We ran DFT (PBEsol) on Na2PtH6 in Fm-3m (+3% biaxial strain in the (001) plane, other dimensions held) and found that its avg. NN distance r_NN is 1.859 Å, its shortest H nearest-neighbour distance is 1.645 Å and its first-shell H bond distance (max.) is 1.645 Å.